Calculated properties

With ωB97M-V//ωB97X-D3(BJ), we obtain for the gas-phase dissociative ionization e⁻ + PMe2(tBu) → PMe(tBu)⁺ + CH3 + 2 e⁻ (remark: not checked against measurements) a thermodynamic energy threshold E_thr at 0 K of 10.33 eV. With ωB97M-V//ωB97X-D3(BJ), we obtain for the gas-phase dissociative ionization e⁻ + MoF5(SMe) → MoF5 + SMe⁺ (rearranged) + 2 e⁻ (remark: not checked against measurements; far from the other functionals) a thermodynamic energy threshold E_thr at 0 K of 8.94 eV. Calculations on the gas-phase reaction e + HfCl₃(NCO) → HfCl₂(NCO) + Cl⁺ + 2e with CCSD(T)//ωB97X-D3(BJ) (remark: not checked against measurements) yield a thermodynamic energy threshold E_thr at 0 K of 18.15 eV. With CCSD(T)//ωB97X-D3(BJ), we obtain for electron-impact cracking of WCl₄Br gas to WCl₃Br⁺ + Cl + 2e⁻ (remark: not checked against measurements; some of this molecule's thresholds have a large triples correction) a thermodynamic energy threshold E_thr at 0 K of 10.76 eV. Calculations on the gas-phase ion-pair formation e⁻ + Rh(iPr-amd)(C2H4) → Rh(iPr-amd)⁻ + C2H4⁺ + e⁻ (iPr-amd: N,N'-diisopropylacetamidinato) with ωB97M-V//ωB97X-D3(BJ) (remark: not checked against measurements; a ground state's spin is unsure) yield a thermodynamic energy threshold E_thr at 0 K of 11.76 eV. Calculations on electron-impact ion-pair formation from gas-phase MoCl₅(NH₂) producing MoCl₅⁻ and NH₂⁺ with CCSD(T)//ωB97X-D3(BJ) (remark: not checked against measurements; a large triples correction) yield a thermodynamic energy threshold E_thr at 0 K of 8.55 eV. With PBE0-D3(BJ)//ωB97X-D3(BJ), we obtain for the gas-phase dissociative electron attachment e⁻ + SiF3(hmds) → SiF2(hmds) + F⁻ (hmds: bis(trimethylsilyl)amido) (remark: not checked against measurements) a thermodynamic energy threshold E_thr at 0 K of 3.55 eV. Calculations on the Cl⁻ + MoCl₄·THF channel in gas-phase DEA to the adduct MoCl₅·THF (thf: tetrahydrofuran) with r2SCAN-D4//ωB97X-D3(BJ) (remark: not checked against measurements) yield a thermodynamic energy threshold E_thr at 0 K of -1.47 eV. With B2GP-PLYP-D3(BJ)//ωB97X-D3(BJ), we obtain for the gas-phase ion-pair formation e⁻ + Pt(CO)2(PMe3) → Pt(CO)2⁻ + PMe3⁺ + e⁻ (remark: not checked against measurements) a thermodynamic energy threshold E_thr at 0 K of 8.36 eV. With CCSD(T)//ωB97X-D3(BJ), we obtain for the gas-phase dissociative electron attachment e⁻ + VCl3(NHMe) → VCl2(NHMe)⁻ + Cl (remark: not checked against measurements; some of this molecule's thresholds have a large triples correction) a thermodynamic energy threshold E_thr at 0 K of 1.80 eV. With r2SCAN-D4//ωB97X-D3(BJ), we obtain for the gas-phase dissociative ionization e⁻ + InCl2(iPr-amd) → InCl2⁺ + iPr-amd + 2 e⁻ (iPr-amd: N,N'-diisopropylacetamidinato) (remark: not checked against measurements) a thermodynamic energy threshold E_thr at 0 K of 11.66 eV. With CCSD(T)//ωB97X-D3(BJ), we obtain for the H-loss channel forming AsH(NiPr₂)⁻ in DEA to gaseous AsH₂(NiPr₂) (remark: not checked against measurements) a thermodynamic energy threshold E_thr at 0 K of 1.85 eV. With r2SCAN-D4//ωB97X-D3(BJ), we obtain for the gas-phase dissociative ionization e⁻ + NbF4(OiPr) → NbF4⁺ + OiPr + 2 e⁻ (remark: not checked against measurements) a thermodynamic energy threshold E_thr at 0 K of 12.07 eV. Calculations on the gas-phase dissociative electron attachment e⁻ + LaCl3(NCMe) → LaCl2(NCMe)⁻ + Cl (NCMe: acetonitrile) with CCSD(T)//ωB97X-D3(BJ) (remark: not checked against measurements; a species has a lower, rearranged form) yield a thermodynamic energy threshold E_thr at 0 K of 3.12 eV. Calculations on the gas-phase ion-pair formation e⁻ + Cu(NMe2) → Cu⁻ + NMe2⁺ (rearranged) + e⁻ with PBE0-D3(BJ)//ωB97X-D3(BJ) (remark: not checked against measurements) yield a thermodynamic energy threshold E_thr at 0 K of 6.50 eV. With r2SCAN-D4//ωB97X-D3(BJ), we obtain for the gas-phase dissociative electron attachment e⁻ + MoCl5(py) → MoCl4(py) + Cl⁻ (py: pyridine) (remark: not checked against measurements) a thermodynamic energy threshold E_thr at 0 K of -1.46 eV. With B2GP-PLYP-D3(BJ)//ωB97X-D3(BJ), we obtain for the gas-phase ion-pair formation e⁻ + MgCp2(OH2) → MgCp2⁻ + H2O⁺ + e⁻ (remark: not checked against measurements) a thermodynamic energy threshold E_thr at 0 K of 13.03 eV. With B2GP-PLYP-D3(BJ)//ωB97X-D3(BJ), we obtain for the gas-phase ion-pair formation e⁻ + As(OH)(OiPr)2 → As(OiPr)2⁺ + OH⁻ + e⁻ (remark: not checked against measurements) a thermodynamic energy threshold E_thr at 0 K of 8.62 eV. With r2SCAN-D4//ωB97X-D3(BJ), we obtain for the gas-phase ion-pair formation e⁻ + AsH(NEtMe)2 → AsH(NEtMe)⁻ + NEtMe⁺ (rearranged) + e⁻ (remark: not checked against measurements) a thermodynamic energy threshold E_thr at 0 K of 6.49 eV. Calculations on the gas-phase ion-pair formation e⁻ + SnCl3(hfac) → SnCl2(hfac)⁺ + Cl⁻ + e⁻ (hfac: hexafluoroacetylacetonato) with PBE0-D3(BJ)//ωB97X-D3(BJ) (remark: not checked against measurements) yield a thermodynamic energy threshold E_thr at 0 K of 7.34 eV. Calculations on the gas-phase dissociative ionization e⁻ + SbMe2(NEt2) → SbMe(NEt2) + CH3⁺ + 2 e⁻ with r2SCAN-D4//ωB97X-D3(BJ) (remark: not checked against measurements) yield a thermodynamic energy threshold E_thr at 0 K of 12.32 eV. Calculations on the gas-phase dissociative electron attachment e⁻ + BCl2(dmp) → BCl(dmp)⁻ (as loosely held pieces) + Cl (dmp: 3-dimethylaminopropyl) with CCSD(T)//ωB97X-D3(BJ) (remark: not checked against measurements) yield a thermodynamic energy threshold E_thr at 0 K of 5.35 eV. Calculations on the gas-phase dissociative electron attachment e⁻ + NiCpF → NiF⁻ + Cp with CCSD(T)//ωB97X-D3(BJ) (remark: not checked against measurements; a ground state's spin is unsure; an electronic state is unsure) yield a thermodynamic energy threshold E_thr at 0 K of 2.63 eV. With r2SCAN-D4//ωB97X-D3(BJ), we obtain for the gas-phase dissociative ionization e⁻ + MoCl2(NCMe)2 → MoCl(NCMe)2 + Cl⁺ + 2 e⁻ (NCMe: acetonitrile) (remark: not checked against measurements) a thermodynamic energy threshold E_thr at 0 K of 15.79 eV. Calculations on the gas-phase dissociative electron attachment e⁻ + SbMe2(OSiMe3) → SbMe(OSiMe3) + CH3⁻ with B2GP-PLYP-D3(BJ)//ωB97X-D3(BJ) (remark: not checked against measurements) yield a thermodynamic energy threshold E_thr at 0 K of 2.52 eV. With CCSD(T)//ωB97X-D3(BJ), we obtain for the gas-phase dissociative electron attachment e⁻ + CrO2Et2 → CrO2Et⁻ (rearranged) + C2H5 (remark: not checked against measurements; some of this molecule's thresholds have a large triples correction) a thermodynamic energy threshold E_thr at 0 K of 0.00 eV. With r2SCAN-D4//ωB97X-D3(BJ), we obtain for the gas-phase dissociative electron attachment e⁻ + Cr(CO)5(PH3) → Cr(CO)5⁻ + PH3 (remark: not checked against measurements; the double hybrid and the other functionals disagree) a thermodynamic energy threshold E_thr at 0 K of -0.88 eV. With CCSD(T)//ωB97X-D3(BJ), we obtain for the gas-phase dissociative electron attachment e⁻ + MgCp(vinyl) → Mg(vinyl) + Cp⁻ (remark: not checked against measurements) a thermodynamic energy threshold E_thr at 0 K of 1.92 eV. Calculations on the gas-phase dissociative ionization e⁻ + Pt(CO)2(NMe3) → Pt(CO)(NMe3) + CO⁺ + 2 e⁻ with B2GP-PLYP-D3(BJ)//ωB97X-D3(BJ) (remark: not checked against measurements) yield a thermodynamic energy threshold E_thr at 0 K of 14.69 eV. Calculations on the gas-phase dissociative ionization e⁻ + IrCp(OH2) → Ir(OH2)⁺ + Cp + 2 e⁻ with CCSD(T)//ωB97X-D3(BJ) (remark: not checked against measurements; a large triples correction; includes a large, rough spin-orbit shift; a ground state's spin is unsure) yield a thermodynamic energy threshold E_thr at 0 K of 10.91 eV. With B2GP-PLYP-D3(BJ)//ωB97X-D3(BJ), we obtain for the gas-phase dissociative electron attachment e⁻ + YCp2(SiH3) → YCp(SiH3) + Cp⁻ (remark: not checked against measurements) a thermodynamic energy threshold E_thr at 0 K of 3.07 eV. With B2GP-PLYP-D3(BJ)//ωB97X-D3(BJ), we obtain for the gas-phase dissociative electron attachment e⁻ + AlMe2(hmds) → AlMe(hmds) + CH3⁻ (hmds: bis(trimethylsilyl)amido) (remark: not checked against measurements) a thermodynamic energy threshold E_thr at 0 K of 3.58 eV.